First-principles data

formula; space group; system; method; mean distance to the nearest neighbour [Å]; distance between the film's outermost nuclei [Å]; shortest distance between two atoms [Å]
InSbSe2 (10-10); #166; film 4.8 angstroms in thickness; DFT (PBEsol); 2.681; 4.171; 2.552